amorphous ternary oxide containing gallium and zinc in a mole ratio of 5 to 1, O atom (neighbours Ga at 1.82 Å (which has 4 O), Ga at 1.87 Å (4 O), Ga at 2.00 Å (4 O); 2.22 Å from the defect) at an O vacancy (charge +1; the missing O was bonded to 2 Ga and 1 Zn; nearest metals Ga at 1.8 Å, Ga at 2.1 Å, Zn at 2.4 Å, Ga at 2.8 Å and Ga at 3.2 Å) | LAK on r2SCAN geometries (remark: a learned potential made the glass; this form is never the stable one in HSE06) | net s spin on the atom (in its PAW sphere) 0.011 electrons | net p spin on the atom (in its PAW sphere) 0.060 electrons
alpha-quartz SiO2 [P3221, No. 154], O_i-P_Si associate, ground-state configuration in each charge state | DD-r2SCAN (remark: not checked against measurements) | transition level above valence band (0/-1) 5.06 eV | pressure coefficient of the transition level's height above the valence band (0/-1) 79 meV/GPa | pressure coefficient of the transition level's depth below the conduction band (0/-1) 50 meV/GPa
gaseous AlFCl, name: chlorofluoroaluminium | PBE0-D3(BJ)//ωB97X-D3(BJ) (remark: not checked against measurements) | vertical ionization energy 9.26 eV | vertical electron affinity 1.68 eV | adiabatic electron affinity 2.09 eV | anion vertical detachment energy 2.54 eV
am-InGaZnO4 with a surface OH concentration of 6.9 per nm², Si atom (in Cl4Si2; bonded to 3 Cl and Si) of the adsorbed product of the step O-H* + O-Si(SiCl3)Cl2* → (O)2Si(SiCl3)Cl* + HCl (earlier: Si2Cl6 binds at O-H and loses Cl as HCl; SiCl3 = trichlorosilyl), adsorbed at a surface density of 0.86 × 10¹⁴ per cm² | r2SCAN ΔSCF on r2SCAN+rVV10 geometries (remark: not checked against measurements; one small patch, and a learned potential made the glass; the surface is metastable, as it has a lower form; the product may have lower forms) | core-level Si 2p3/2 binding-energy shift (relative to Si bonded to 3 Cl and Si in gaseous Si2Cl6) -1.37 eV | initial-state part of the Si 2p3/2 shift (relative to Si bonded to 3 Cl and Si in gaseous Si2Cl6) -0.55 eV | final-state (screening) part of the Si 2p3/2 shift (relative to Si bonded to 3 Cl and Si in gaseous Si2Cl6) -0.82 eV